Calculated properties

- tetragonal ordered Cd0.5Hg0.5Te [No. 115], (1,1) superlattice: TPSSh computed Eg 0.6 eV